Calculated properties

| compound | system | method | remark | result |
|---|---|---|---|---|
| a bilayer of GaSe-type GaInTe2 (Te-Ga-In-Te from the bottom) in AbbA AccA stacking | sites lettered from the bottom, anions in capitals | HSE06-D3(BJ) on r2SCAN+rVV10 geometries | not checked against measurements | electrostatic potential step (vacuum above minus below) -200.6 mV |
| untwisted (0°) bilayer of MgCl2 atop PtSe2 with the bottom-to-top stacking sequence AbC BcA | site letters run upward, cations lowercase and anions uppercase, layers constrained to equal in-plane lattice constants | optB86b-vdW | not checked against measurements | electrostatic potential step (vacuum above minus below) 151.8 mV; interlayer shear mode of rigid layers 17.2 cm-1; interlayer breathing mode of rigid layers 34.8 cm-1 |
| parallel-aligned van der Waals bilayer of WGe2N4 with an AbBcBbA bottom layer and a BcCaCcB top layer | site letters run upward through the stack, cations lowercase and anions uppercase | HSE06-D3(BJ) on r2SCAN+rVV10 geometries | not checked against measurements | electrostatic potential step (vacuum above minus below) 121.1 mV |
| antiparallel bilayer of Bi2SeTe2 in AbCaB CbAcB stacking | site letters run upward through the stack, cations lowercase and anions uppercase | optB86b-vdW | not checked against measurements | electrostatic potential step (vacuum above minus below) 50.5 mV; interlayer shear mode of rigid layers 11.3 cm-1; interlayer breathing mode of rigid layers 18.5 cm-1; mean electrostatic potential at the upper layer's atoms minus the lower's 49.8 mV |
| parallel CdI2-type ZnCl2-on-HfS2 bilayer, AbC BcA stacked | site letters run upward, cations lowercase and anions uppercase, layers constrained to equal in-plane lattice constants | HSE06-D3(BJ) on r2SCAN+rVV10 geometries | not checked against measurements | electrostatic potential step (vacuum above minus below) 34.1 mV |
| bilayer of α-In2Se3-type In2Te3 (fourfold side down) in AbBcA CbBaC stacking | site letters run upward through the stack, cations lowercase and anions uppercase | rev-vdW-DF2 | not checked against measurements; rough, as the gap is nearly or fully closed; a layer's own planes slip at some shifts, so it may keep its form only by symmetry | electrostatic potential step (vacuum above minus below) -1393.0 mV; interlayer shear mode of rigid layers 12.0 cm-1; interlayer breathing mode of rigid layers 18.7 cm-1 |
| AbC CaB-stacked PtSSe on PtS2, with PtSSe ordered S-Pt-Se from the bottom | site letters run upward, cations lowercase and anions uppercase, layers constrained to equal in-plane lattice constants | rev-vdW-DF2 | not checked against measurements | electrostatic potential step (vacuum above minus below) 698.7 mV |
| AbbA/BaC-stacked HfSSe over GaSe (S, Hf and Se planes from the bottom up) | site letters run upward, cations lowercase and anions uppercase, layers constrained to equal in-plane lattice constants | HSE06-D3(BJ) on r2SCAN+rVV10 geometries | not checked against measurements | electrostatic potential step (vacuum above minus below) -65.1 mV |
| PtSSe (S-Pt-Se from the bottom) on HfS2 bilayer with both layers on AbC sites | site letters run upward, cations lowercase and anions uppercase, layers constrained to equal in-plane lattice constants | optB86b-vdW | not checked against measurements | electrostatic potential step (vacuum above minus below) 568.8 mV; interlayer shear mode of rigid layers 19.6 cm-1; interlayer breathing mode of rigid layers 30.0 cm-1 |
| Janus MoSSe homobilayer with atomic sequence Se-Mo-S-S-Mo-Se and stacking sequence AbA BcB from bottom to top | -2% equibiaxial strain, bottom-up stacking notation, uppercase anions | HSE06-D3(BJ) on r2SCAN+rVV10 geometries | not checked against measurements | electrostatic potential step (vacuum above minus below) -55.3 mV |
| WSe2 (6L, AbA-BcB-AbA-BcB-CaC-AbA) | site letters run upward through the stack, cations lowercase and anions uppercase | HSE06-D3(BJ) on r2SCAN+rVV10 geometries | not checked against measurements | electrostatic potential step (vacuum above minus below) -136.7 mV; out-of-plane 2D polarization (positive upward) -1.21 pC/m |
| parallel bilayer of GaSe-type AlTe in AbbA BccB stacking | site letters run upward through the stack, cations lowercase and anions uppercase | r2SCAN+rVV10 | not checked against measurements | electrostatic potential step (vacuum above minus below) -19.1 mV; mean electrostatic potential at the upper layer's atoms minus the lower's -21.4 mV; electron transfer from the lower layer to the upper 0.69 ×10¹² cm⁻² |
| bilayer of GaSe-type Ga2SSe (Se-Ga-Ga-S from the bottom) on SnS2 in AbC CaaC stacking | site letters run upward, cations lowercase and anions uppercase, layers constrained to equal in-plane lattice constants | optB86b-vdW | not checked against measurements | electrostatic potential step (vacuum above minus below) -232.9 mV |
| a bilayer of BiTeBr (Te-Bi-Br from the bottom) midway between AbC AcB and AbC BaC stacking | sites lettered from the bottom, anions in capitals | optB86b-vdW | not checked against measurements | electrostatic potential step (vacuum above minus below) -1545.3 mV |
| α-In2Se3-type Ga2Te3 bilayer with AcBbA BcCaB stacking and the fourfold-coordinated cations of both layers next to the interface | site letters run upward through the stack, cations lowercase and anions uppercase | optB86b-vdW | not checked against measurements; rough, as the gap is nearly or fully closed; a layer's own planes slip at some shifts, so it may keep its form only by symmetry | electrostatic potential step (vacuum above minus below) -17.7 mV; interlayer shear mode of rigid layers 11.3 cm-1; interlayer breathing mode of rigid layers 18.9 cm-1; mean electrostatic potential at the upper layer's atoms minus the lower's -22.0 mV |
| parallel bilayer of GaSe-type AlSe on ZrS2 midway between AbC AbbA and AbC BccB stacking | site letters run upward, cations lowercase and anions uppercase, layers constrained to equal in-plane lattice constants | optB86b-vdW | not checked against measurements | electrostatic potential step (vacuum above minus below) 113.7 mV |